formula  system  functional  remark  ε_def − E_CBM (occupied Kohn-Sham level), q = -1 [eV]
one H sitting in an O vacancy of amorphous In-Ga oxide having In:Ga = 1:2  avg. over sites  HSE06  a learned potential made the glass; not checked against measurements; leaves out levels buried in the valence band, so may be too shallow; some of its traps are shallow in r2SCAN, and may ionise in a larger cell  -1.18